First-principles data

According to HSE06, substitutional P at the C site near the interface between SiO2 and the polar faces of 4H-SiC (1.2 Å from the SiO2/4H-SiC(0001) interface (Si face, interface 1), on the SiC side, site bonded to 4 Si) (remark: one site in one model; shallow levels aren't counted) has a most stable charge state from the VBM to the CBM of 4H-SiC of 1 e.

At the r2SCAN level, a one-layer CuInP2Se6 sheet adopting the CuInP2S6 structure (-2% isotropic in-plane strain, structural relaxation from a polar state, polarization directed upward) (remark: the same calculation in r2SCAN+rVV10 missed its lab check) shows a mobile cation height relative to the layer center, up positive of 1.327 Å.

At the HSE06 level, a barium–copper defect pair (Ba_Hf–Cu_i) in baddeleyite-type HfO2 (most stable configuration of each charge state) (remark: not checked against measurements) shows a minimum principal component of the elastic dipole tensor, charge state -3, Fermi level at the valence band maximum (positive for expansion) of 27.0 eV, a middle principal elastic dipole moment at charge -3, Fermi level at VBM (sign convention: positive expands the crystal) of 38.2 eV and a highest principal component of the elastic dipole tensor, P_max (charge state -3, Fermi level at the valence band maximum, positive for expansion of the host) of 57.0 eV.

According to ωB97M(2) with measured sublimation enthalpies and rev-vdW-DF2's formation energy of the solid, the overall reaction 5 Ti(CH3)Cl3(g) + 7 Si3H8(g) → Ti5Si3(s) + 3 SiH3CH3(g) + 15 SiH3Cl(g) + 2 CH4(g) (remark: the same calculation in ωB97M-V missed its lab check) has an enthalpy change of the reaction at 298 K of -7.77 eV.